When a nearest-neighbor Vac_C–N_C pair in diamond (carbon) (charge -1, spin 1, about C3v symmetry, nucleus: C with 4 C at 1.54 to 1.56 Å, 2.45 Å from the atom with the most spin, mean of 6 alike) is calculated with HSE06, the principal ¹³C hyperfine value (smallest in size) is 12.7 MHz, the principal ¹³C hyperfine value (middle in size) is 12.8 MHz, the principal ¹³C hyperfine value (largest in size) is 18.5 MHz and the core-polarization part of the isotropic ¹³C hyperfine coupling is -1.71 MHz.

We ran HSE06 on a nearest-neighbor C_Si–C_O pair in low quartz (silica) (charge -1, spin 1/2, about C1 symmetry, nucleus: C with 3 O at 1.39 to 1.42 Å and 1 C at 1.50 Å, part of the defect, 1.5 Å from the atom with the most spin) (remark: this charge is never the stable one) and found that its principal ¹³C hyperfine value (smallest in size) is -27.0 MHz, its principal ¹³C hyperfine value (middle in size) is -30.6 MHz, its principal ¹³C hyperfine value (largest in size) is -33.1 MHz and its core-polarization part of the isotropic ¹³C hyperfine coupling is 2.13 MHz.

We ran HSE06 on Fe_Si in 4H-silicon carbide in P63mc, no. 186 (4H polytype, charge +2, spin 1, on the hexagonal site of Si, about C3v symmetry, nucleus: C with 1 Fe at 1.91 Å and 3 Si at 1.92 to 1.93 Å, 1.91 Å from the atom with the most spin, mean of 3 alike) (remark: may be spin-contaminated) and found that its principal ¹³C hyperfine value (smallest in size) is -5.82 MHz, its principal ¹³C hyperfine value (middle in size) is -6.09 MHz, its principal ¹³C hyperfine value (largest in size) is -24.5 MHz and its core-polarization part of the isotropic ¹³C hyperfine coupling is 10.1 MHz.

When C_i in diamond cubic silicon in Fd-3m, no. 227 (charge -1, spin 1/2, about Cs symmetry, nucleus: C with 3 Si at 1.76 to 1.81 Å, part of the defect, 1.76 Å from the atom with the most spin) is calculated with HSE06 (remark: rough, as it's sensitive to the k-mesh), the principal ¹³C hyperfine value (smallest in size) is 2.40 MHz, the principal ¹³C hyperfine value (middle in size) is 3.16 MHz, the principal ¹³C hyperfine value (largest in size) is 8.77 MHz and the core-polarization part of the isotropic ¹³C hyperfine coupling is -0.99 MHz.

When C_i in m-zirconia (charge +3, spin 1/2, about C1 symmetry, nucleus: C with 3 O at 1.35 to 1.39 Å and 3 Zr at 2.65 to 2.76 Å, part of the defect and with the most spin) is calculated with HSE06 (remark: this charge is never the stable one), the principal ¹³C hyperfine value (smallest in size) is 377 MHz, the principal ¹³C hyperfine value (middle in size) is 378 MHz, the principal ¹³C hyperfine value (largest in size) is 563 MHz and the core-polarization part of the isotropic ¹³C hyperfine coupling is -60.8 MHz.